Simulation summary

Formula, Space group, System, Theory, Result, lab value
RuRh₂Co₂, P3m1, -, DFT (r2SCAN), DOS within ~0.4 eV of EF 1.125 states/eV per atom; degree of spin polarisation around EF -14.02 %; highest spin magnetic moment among all atomic sites 2.056 μB, -
Nb₂W₂S₅Se₃, Pm, "substitutional antimony on the selenium site (SbSe) (site 1 of 3), sublattice concentration 1/6", GFN1-xTB (tight binding), DOS within ~0.4 eV of EF 0.815 states/eV per atom, -
rutile-type RuO₂, -, "substitutional fluorine on the oxygen site (FO), sublattice concentration 1/16", DFT-PBEsol, DOS within ~0.4 eV of EF 0.658 states/eV per atom, -
La₂Pt₄Ga₃Al, P4̄m2, "neutral platinum on the lanthanum site (PtLa), periodic cell with 30 atoms", DFT-PBEsol, DOS within ~0.4 eV of EF 0.584 states/eV per atom, -
Ni3Pd2Ag3, C2, -, DFT-PBEsol, "DOS within ~0.4 eV of EF 1.329 states/eV per atom; degree of spin polarisation around EF -44.23 %; highest spin magnetic moment among all atomic sites 0.508 μB; E_mix (ref. Pd₅Ag₃ and Ni₅Ag₃, both Fmmm) 21.21 meV per atom", -
Mg4YCu, Cmmm, -, DFT-PBEsol, DOS within ~0.4 eV of EF 0.536 states/eV per atom, -
Hf3Ni4As4, P1, -, mBEEF, DOS within ~0.4 eV of EF 0.319 states/eV per atom, -
MnAl, Pm-3m, -, DFT (r2SCAN), DOS within ~0.4 eV of EF 0.507 states/eV per atom; degree of spin polarisation around EF -39.32 %; highest spin magnetic moment among all atomic sites 3.377 μB, "MnAl (τ, P4/mmm): ordered moment 1.94 μB (for Mn)"